When the band of the bend of OH bonded to Si (the highest in wavenumber of 3 such; one mode per cell) at the reacting site after the step Si-O-H* + HfCl4 → Si-O-HfCl3* + HCl (earlier: SiCl4 binds at O-H and loses Cl as HCl, then H2O replaces the grafted group's Cl with OH, releasing HCl (three times)) on OH-terminated α-cristobalite SiO2(101) with 4.9 single Si-OH groups per nm² (1.6 nm² cell) is calculated with r²SCAN+rVV10 (remark: such values missed their lab check in r2SCAN+rVV10; the product may have lower forms), the harmonic frequency is 1185 cm⁻¹. We ran rev-vdW-DF2 on the band of the bend of SiH bonded to three Si (2 modes per cell) beside the reacting site before the step H2O(g) → OH* + H* (at the two atoms of one dimer (bare Si and bare Ge)) on otherwise H-terminated Si(001)-2×1 (2.4 nm² cell) and found that its intensity-weighted centroid of the harmonic frequencies is 593 cm⁻¹.